| crystal | symmetry | theory | atomic volume [Å^3/atom] |
|---|---|---|---|
| Na₂DySbTe₄ | P2/m, no. 10 | r2SCAN+rVV10 | 31.1 |